Simulation summary

We ran r²SCAN+rVV10 on a single Cu adatom on Al(111) with Sn in a quarter of its top layer (remark: the adatom is metastable, as it's lower once it enters or rearranges the surface; the added element's arrangement is assumed) and found that its distance to the nearest Al atom (at its lowest site) is 2.38 Å, its height above the clean surface's outermost atom (at its lowest site) is 0.62 Å and its magnitude of its Hirshfeld spin moment (at its lowest site) is 0.00 μB.